* rearranged form of fluorinated wurtzite ZnO(10-10), with F, recoil ejection of F from the surface, kick along the outward normal to the F atom, which has 3 F-Zn bonds to the surface and lies 1.93 Å below the highest atom, 1.34 nm² cell at 0 K, one trajectory after a recoil of 7.238 eV: r²SCAN molecular dynamics mag. moment on the F (atomic spheres, 6.35 fs) 0.00 Bohr magnetons, mag. moment on the F (atomic spheres, 13.07 fs) 0.00 Bohr magnetons, mag. moment on the F (atomic spheres, 19.28 fs) 0.00 Bohr magnetons, mag. moment on the F (atomic spheres, 27.92 fs) 0.00 Bohr magnetons, mag. moment on the F (atomic spheres, 38.43 fs) 0.00 Bohr magnetons, mag. moment on the F (atomic spheres, 49.03 fs) 0.42 Bohr magnetons